[r2SCAN+U] CoFeF6 [P-1]: Bader partial charge averaged over Co sites = 2.04 e, Bader partial charge averaged over Fe sites = 2.18 e, Bader partial charge averaged over F sites = -0.70 e
[r2SCAN+rVV10] CsGdSiS4 [P212121]: Bader partial charge averaged over Cs sites = 0.84 e, Bader partial charge averaged over Gd sites = 1.96 e, Bader partial charge averaged over Si sites = 2.71 e, Bader partial charge averaged over S sites = -1.38 e
[r2SCAN meta-GGA] ordered Ba0.5Sr0.5MoO4 [I-4m2]: Bader partial charge averaged over Ba sites = 1.67 e, Bader partial charge averaged over Sr sites = 1.71 e, Bader partial charge averaged over Mo sites = 2.70 e, Bader partial charge averaged over O sites = -1.10 e
[r2SCAN meta-GGA] Sc2IrPdAl4 [Amm2]: Bader partial charge averaged over Sc sites = 1.59 e, Bader partial charge averaged over Ir sites = -4.36 e, Bader partial charge averaged over Pd sites = -3.31 e, Bader partial charge averaged over Al sites = 1.13 e
[r2SCAN meta-GGA] CoAsS [Pca21]: Bader partial charge averaged over Co sites = 0.44 e, Bader partial charge averaged over As sites = 0.17 e, Bader partial charge averaged over S sites = -0.60 e
[r2SCAN meta-GGA] NaLiGe4O9 [Pca21]: Bader partial charge averaged over Na sites = 0.90 e, Bader partial charge averaged over Li sites = 0.90 e, Bader partial charge averaged over Ge sites = 2.52 e, Bader partial charge averaged over O sites = -1.32 e
[r2SCAN meta-GGA] ScZn2Ga3 [Cmmm]: Bader partial charge averaged over Sc sites = 1.41 e, Bader partial charge averaged over Zn sites = -0.11 e, Bader partial charge averaged over Ga sites = -0.40 e
[r2SCAN+rVV10] C13H9Cu2IN4 [P21/m]: Bader partial charge averaged over Cu sites = 0.61 e, Bader partial charge averaged over C sites = 0.22 e, Bader partial charge averaged over N sites = -1.06 e, Bader partial charge averaged over H sites = 0.09 e, Bader partial charge averaged over I sites = -0.57 e
[r2SCAN meta-GGA] La2MnInS5 [Cmc21]: Bader partial charge averaged over La sites = 1.91 e, Bader partial charge averaged over Mn sites = 1.16 e, Bader partial charge averaged over In sites = 1.07 e, Bader partial charge averaged over S sites = -1.21 e
[r2SCAN meta-GGA] LaIrPF [P4/nmm]: Bader partial charge averaged over La sites = 1.84 e, Bader partial charge averaged over Ir sites = -0.51 e, Bader partial charge averaged over P sites = -0.49 e, Bader partial charge averaged over F sites = -0.85 e
[r2SCAN meta-GGA] LuBiO3 [R-3]: Bader partial charge averaged over Lu sites = 2.19 e, Bader partial charge averaged over Bi sites = 1.89 e, Bader partial charge averaged over O sites = -1.36 e
[r2SCAN+U] CrRhO4 [P21/c]: Bader partial charge averaged over Cr sites = 2.07 e, Bader partial charge averaged over Rh sites = 1.73 e, Bader partial charge averaged over O sites = -0.95 e
[r2SCAN+rVV10] BaAsN [P-6m2]: Bader partial charge averaged over Ba sites = 1.37 e, Bader partial charge averaged over As sites = -1.03 e, Bader partial charge averaged over N sites = -0.33 e
[r2SCAN+rVV10] Hg(CF3SO3)2·2H2O [P-1]: Bader partial charge averaged over Hg sites = 1.27 e, Bader partial charge averaged over H sites = 0.66 e, Bader partial charge averaged over C sites = 1.88 e, Bader partial charge averaged over S sites = 3.45 e, Bader partial charge averaged over O sites = -1.32 e, Bader partial charge averaged over F sites = -0.66 e
[r2SCAN+rVV10] InGa2Cl7 [Pna21]: Bader partial charge averaged over In sites = 0.85 e, Bader partial charge averaged over Ga sites = 1.65 e, Bader partial charge averaged over Cl sites = -0.59 e
[r2SCAN meta-GGA] MnPt6Ge [P4/mmm]: Bader partial charge averaged over Mn sites = 1.13 e, Bader partial charge averaged over Pt sites = -0.32 e, Bader partial charge averaged over Ge sites = 0.79 e